Calculated properties

At the harmonic phonons (r2SCAN+U, with PBEsol+U's Born charges) level, orthorhombic lithium nickel phosphate (LiNiPO<sub>4</sub>) (Imma) shows a lowest optical phonon at Γ (negative if imaginary) by r2SCAN+U of 170 cm⁻¹, a highest phonon at Γ without the LO shift by r2SCAN+U of 1022 cm⁻¹, a lowest phonon among the waves that double the cell (negative if imaginary) by r2SCAN+U of 120 cm⁻¹, a most imaginary phonon (negative, or 0 if there is none) by r2SCAN+U of 0 cm⁻¹, a top of the phonon spectrum by r2SCAN+U of 1113 cm⁻¹ and a mean phonon frequency by r2SCAN+U of 478 cm⁻¹.
At the r2SCAN level, rhombohedral Ta<sub>4</sub>C<sub>3</sub> (R3m) shows a shear modulus of 174 GPa and a Young's modulus of 436 GPa.
At the r2SCAN level, orthorhombic ScVB<sub>3</sub> (Cmcm) shows a volume of 9.6 Å³ per atom.
According to r2SCAN+rVV10, orthorhombic nitrosyl tetrafluoroborate ((NO)(BF<sub>4</sub>)) (Pnma) has a volume of 11.3 Å³ per atom.